Simulation summary

Formula  Method  Remark  Segregation energy from its most stable site in bulk Mo (negative if bound) [eV]
Al diffusion along the Σ11 (113)[1-10] symmetric tilt grain boundary in bcc Mo  GGA-PBEsol  the same calculation in r2SCAN missed its lab check  -0.34